{"formula": "SrSbAsO6", "sg": "P-31m", "xc": "SevenNet-l3i5 (machine-learned potential)", "S-wave velocity of the polycrystalline material [km s⁻¹]": 3.071, "Debye temperature from elastic wave velocities [K]": 423.0}
{"formula": "Cd2GaBiO6", "sg": "R3", "xc": "HSE", "formation energy [eV atom⁻¹]": -1.18}
{"formula": "TaMoTe4", "sg": "Amm2", "xc": "r²SCAN+rVV10", "computed Eg [eV]": 0.00}
{"formula": "Al7Sb5As2", "sg": "R3m", "xc": "TASK", "conduction-band effective mass [mₑ]": 0.25}
{"formula": "silver oxide (Ag2O)", "sg": "Fd-3m", "xc": "DD-r²SCANH", "computed Eg^dir [eV]": 3.969, "measured": "Ag2O (Pn-3m): band gap = 1.2 eV"}
{"formula": "MnNi7", "sg": "Fm-3m", "case": "at 4 GPa", "xc": "PBEsol+DMFT", "largest local d moment surviving at long times in the paramagnet [μ_B]": 3.487, "maximum short-time (τ = 0) d-shell moment [μ_B]": 3.654}
{"formula": "HgSnSeTe", "sg": "P63mc", "case": "at 3 GPa", "xc": "r²SCAN+rVV10", "relative change in volume ΔV/V0 [%]": -9.752}
{"formula": "Nb3CoNi2Si3", "sg": "P3m1", "xc": "PET-OMat-S (machine-learned potential)", "V/N [Å³/atom]": 15.3}
{"formula": "Mn3Sn", "sg": "P63/mmc", "xc": "GGA-PBEsol", "net magnetization [μB per atom]": 1.25}
{"formula": "MgPd5AlGa", "sg": "I4mm", "xc": "r²SCAN", "computed Eg [eV]": 0.00}
{"formula": "HfTiSiGe", "sg": "P21/m", "case": "+2.4% biaxial strain in the (001) plane, other dimensions held", "xc": "TPSS", "mean density of states in a window of roughly ±0.2 eV centred on EF [states/eV per atom]": 0.415}
{"formula": "CsKI2O6", "sg": "Pm", "case": "+1.5% biaxial strain in the (001) plane", "xc": "GLLB-SC", "computed Eg [eV]": 5.00}
{"formula": "NbRuCo", "sg": "P63/mmc", "xc": "r²SCAN", "V/N [Å³/atom]": 13.6}
{"formula": "C20Cl14N4", "sg": "P-1", "case": "at 3 GPa", "xc": "r²SCAN+D3(BJ)", "V/N [Å³/atom]": 14.6}
{"formula": "Ca2Co2CuO5", "sg": "Amm2", "case": "+2% biaxial strain in the (001) plane, other dimensions held", "xc": "r²SCAN", "computed Eg [eV]": 0.00}
{"formula": "GaAlPAs", "sg": "Pmm2", "case": "-3% biaxial strain in the (001) plane", "xc": "MS2", "V/N [Å³/atom]": 21.0}